DFT results

SnZrPb2O6 [#225]
functional: DFT (PBE)
CBM effective mass: 0.27 m_0

Sn2Mg2As3 [#160], -2% biaxial strain in the (10-10) plane
functional: DFT (PBEsol)
density of electronic states g(E) within roughly 0.2 eV on either side of the Fermi level: 0.316 states/eV per atom

θ-aluminum(III) oxide
functional: HSE06@PBE
theoretical VBM–CBM gap: 6.3 eV
experiment: band gap = 7.4 eV (θ)

Zn6B2C3O3 [Pmm2], at 3 GPa
functional: DFT (PBE)
d_max from C to its first coordination shell: 2.230 Å
volume change: -3.251 %

Sn8AuAg [#21], on the lattice of NiAuSn8
functional: DFT-LDA
density of electronic states g(E) within roughly 0.2 eV on either side of the Fermi level: 0.423 states/eV per atom

SnNb3Zr3Sb [#146]
functional: DFT (PBE)
density of electronic states g(E) within roughly 0.2 eV on either side of the Fermi level: 1.355 states/eV per atom

In4P3Sb [#156]
functional: DFT (PBE)
arithmetic mean of the Voigt and Reuss shear moduli: 24.22 GPa
E_VRH: 62.75 GPa
elastic stiffness coefficient c11: 84.01 GPa
elastic stiffness coefficient c12: 39.67 GPa
elastic stiffness coefficient c13: 27.30 GPa
elastic stiffness coefficient c33: 104.0 GPa

Al2B3N4P [Imm2]
functional: PET-OMat-S+D3(BJ) (machine-learned potential)
mean atomic volume: 9 Å3/atom